- trigonal Sr6N3Cl2F [P-3m1, No. 164]: HSE calculated smallest direct gap 2.95 eV, calculated energy gap including spin-orbit interaction 2.78 eV, ρ_calc 4.21 g cm⁻³, energy relative to competing phases 4 meV per atom
- LaYAu3 [P4/nmm]: r²SCAN ΔEf -0.87 eV atom⁻¹
- tetragonal Cu2O (cuprous oxide) [P42/mnm, No. 136]: r²SCAN ρ_calc 7.03 g cm⁻³, E_coh per atom 3.79 eV atom⁻¹, DOS(EF) 0.054 per eV per atom; vs experimental value: Cu2O (Pn-3m): cohesive energy 1094.4 kJ/mol (standard enthalpy of atomisation at 298 K); Cu2O (cuprite, Pn-3m): density 6.104 g/cm³ (299 K)
- trigonal ErCu2ScTe4 [P3m1, No. 156]: r²SCAN+rVV10 bulk elastic modulus 61 GPa
- monoclinic Sr2SmNbO6 [P21/c, No. 14], pair: Sm Sr: a learned potential ML-potential energy change for the most favourable interchange of two atoms (ML-relaxed cells, not DFT-relaxed) 0.90 eV, energy above the parent crystal of the most favorable other chemical ordering, from a machine-learning interatomic potential in cells optimized by it and not by DFT (smallest cells, or any if clearly below the parent) 38 meV per atom
- orthorhombic Ba2Pd3 [Cmce, No. 64], (010) face: r²SCAN work function Φ 2.28 eV
- monoclinic Ag4CdSi2S7 [Cc, No. 9]: HSE volume 22.1 Å3/atom
- monoclinic CdSnSbP [Cc, No. 9]: HSE06 with spin-orbit coupling where it matters, averaged at 300 K, over all directions ⟨mh*⟩ (HSE06) 0.25 m_e
- Cu8Al7TiO16 [R-3m]: B3LYP volume 10.5 Å3/atom
- Sc2Ni3Ru [P63/mmc], (10-10) surface: RPBE RPBE ΔE_ads(*H) -0.79 eV
- Sr4Ti3O10 [I4/mmm], Bi on Ti's site: r²SCAN, against HSE06's band edges donor level below the CBM 0.76 eV, depth of the defect's deepest level from the nearer band edge 0.76 eV
- tetragonal CaSO4 (calcium sulfate) [I41/amd, No. 141]: HSE calculated band gap 8.03 eV
- triclinic Na6MgZr3Si2O8(PO4)4 [P1, No. 1]: r²SCAN+rVV10 bulk elastic modulus 81 GPa
- K2PtCl6-type rubidium hafnium chloride: HSE calculated band gap 5.41 eV
- tetragonal Cd3BeS4 [I-42m, No. 121]: HSE calculated band gap 2.71 eV
- orthorhombic Dy2Co2In [Cmmm, No. 65], (111) face: r²SCAN work function Φ 3.81 eV
- triclinic Lu2Mo4O15 [P-1, No. 2]: r²SCAN+U volume 14.4 Å3/atom
- orthorhombic AgZnInTe3 [C2221, No. 20]: HSEsol ΔEf -0.44 eV atom⁻¹
- monoclinic FeMo17N36 [Cm, No. 8], (11-2) face: r²SCAN E_surf 2.18 J/m²
- orthorhombic Nd2SiS [Cmcm, No. 63], (010) face: RPBE RPBE ΔE_ads(*C) 2.71 eV
- monoclinic Mg3Al2N4 [C2/c, No. 15]: HSE06 with spin-orbit coupling where it matters, at 300 K electron density-of-states effective mass (HSE06) 0.29 m_e
- Sc4Sb3Te [P63/mmc]: r²SCAN+rVV10 bulk elastic modulus 72 GPa
- hexagonal Mg4NiRh [P6222, No. 180], (10-12) face, no spin: r²SCAN+rVV10 E_surf 1.39 J/m²
- Sc6TeSe3 [P21/m], (100) surface: r²SCAN E_surf 0.93 J/m²
- monoclinic Fe3CoB4 [Pm, No. 6]: r²SCAN max. atomic moment 2.13 μB, saturation magnetic polarisation Js 0.00 T, magnitude of the spin polarisation P at the Fermi energy 0.00 %, ferromagnetic stabilization energy relative to the lowest competing magnetic order -44 meV per magnetic atom
- Sr2Ga2F10·H2O [Cmce]: r²SCAN magnetic moment 0.00 μ_B/atom
- monoclinic Ba3Nd4O9 [Cc, No. 9]: r²SCAN bulk elastic modulus 89 GPa
- tetragonal IrZn15Sn16Sb32 [P-4, No. 81]: HSEsol ρ_calc 5.88 g cm⁻³, energy relative to competing phases 47 meV per atom
- orthorhombic Ca2Pt4Al3 [Cmce, No. 64]: r²SCAN magnetic moment 0.00 μ_B/atom
- rhombohedral Bi3ScO6 [R-3, No. 148]: r²SCAN ΔEf -1.82 eV atom⁻¹
- Nb4SiTe4 [Pbam], (210) surface: r²SCAN+rVV10 E_surf 0.18 J/m²
- monoclinic KLa2NbO6 [C2/m, No. 12]: r²SCAN depth of the electron polaron state below the conduction band minimum 1.87 eV, self-trapping energy EST for electrons 0.81 eV, Nb-site electron polaron level below the conduction band edge 1.87 eV